DFT results

[r2SCAN+rVV10] slab model of the orthorhombic Pca21 Hf0.5Zr0.5O2 (010) surface (free-standing, 6 cation layers), polar axis c, Hf and Zr in alternate planes, with 2 × (O added as a peroxide) on each face per 27 Å² cell (remark: not checked against measurements): tensile (+) or compressive (−) surface stress along the cell's 5.06 Å axis = -1.70 N/m, surface stress τ transverse to the 5.06 Å unit-cell edge (τ > 0 tensile) = 0.29 N/m, absolute shear surface stress along the 5.06 Å lattice vector = 1.38 N/m